Simulation summary

[r2SCAN+rVV10 with HSE06 band edges] R-3m Sb(0001) on C2/c CaAl4O7(110), fit 2 (remark: this method failed a lab check: a barrier's change between two metals on one substrate): ΦBn = 2.37 eV, ΦBp = 3.51 eV
[r2SCAN+rVV10 with HSE06 band edges] TiN(110)–1L-PdSe2 interface (remark: the sheet didn't stay whole; this method failed a lab check: a barrier's change between two contacts, against spectra): ΦBn = 0.719 eV, ΦBp = 1.53 eV
[r2SCAN+rVV10 with HSE06 band edges] Ni2Si(101) deposited on KAuO2(011) (remark: this method failed a lab check: a barrier's change between two metals on one substrate): ΦBn = 1.37 eV, ΦBp = 1.53 eV
[r2SCAN+rVV10 with HSE06 band edges] Fm-3m HfC(100) on Pmn21 AgCd2GaS4(100), fit 2 (remark: this method failed a lab check: a barrier's change between two metals on one substrate): ΦBn = 0.831 eV, ΦBp = 1.39 eV
[r2SCAN+rVV10 with HSE06 band edges] Nb(110) deposited on hexagonal Si3N4(10-10) (remark: this method failed a lab check: a barrier's change between two metals on one substrate): ΦBn = 3.06 eV, ΦBp = 2.73 eV
[r2SCAN+rVV10 with HSE06 band edges] Ta(110) in contact with Al2O3(11−20) (corundum structure): ΦBn = 2.93 eV
[r2SCAN+rVV10 with HSE06 band edges] Fm-3m Ag(110) on Cmcm CaPtO3(010), fit 3 (remark: this method failed a lab check: a barrier's change between two metals on one substrate): ΦBn = 1.41 eV, ΦBp = 1.69 eV
[r2SCAN+rVV10 with HSE06 band edges] HfIr3(110) deposited on La2Hf2O7(110) (remark: this method failed a lab check: a barrier's change between two metals on one substrate): ΦBn = 2.22 eV, ΦBp = 3.68 eV
[r2SCAN with HSE06 band edges] Pb on top of ZnS(001) (remark: this method failed a lab check: a barrier's change between two contacts on one III–V crystal; this method failed a lab check: a barrier's change between two nitrides or other such compounds on Si or Ge): ΦBn = 1.54 eV, ΦBp = 1.82 eV
[r2SCAN+rVV10 with HSE06 band edges] Pt(100) deposited on SrO(100) (remark: this method failed a lab check: a barrier's change between two metals on one substrate): ΦBn = 2.73 eV, ΦBp = 2.05 eV
[r2SCAN+rVV10 with HSE06 band edges] TiAl(101) deposited on Mg2SiO4(100) (remark: this method failed a lab check: a barrier's change between two metals on one substrate): ΦBn = 2.61 eV, ΦBp = 4.17 eV
[r2SCAN+rVV10 with HSE06 band edges] Cr(110) on ZrO2(−111) (baddeleyite structure): ΦBn = 1.10 eV